Simulation summary

HSE06 hybrid DFT predicts that FePtSi2 (P4/mmm) has a volume of 12.7 Å³/atom.
vdW-DF2 predicts that Y₂ScAg₃O₆ (C2/m) (remark: doubtful: it includes the strain energy of another functional's geometry) has an energy of formation of -2.59 eV/atom.